{"formula": "wurtzite aluminum nitride", "case": "Sc substituting for Al paired with Si substituting for Al, charge 0, spin 1/2, about C1 symmetry, nucleus: Al with 4 N at 1.90 to 1.94 Å, 2.94 Å from the atom with the most spin", "xc": "r2SCAN on HSE06 geometries", "quadrupole coupling constant C_Q(²⁷Al) [MHz]": -2.59, "Voronoi spin population of the atom [electrons]": 0.154}
{"formula": "alpha-aluminum oxide", "sg": "R-3c, no. 167", "case": "Nb substituting for Al, charge 0, spin 1, about C3 symmetry, nucleus: Al with 6 O at 1.84 to 2.01 Å, 2.78 Å from the atom with the most spin", "xc": "r2SCAN on HSE06 geometries", "quadrupole coupling constant C_Q(²⁷Al) [MHz]": 3.32, "Voronoi spin population of the atom [electrons]": 0.001}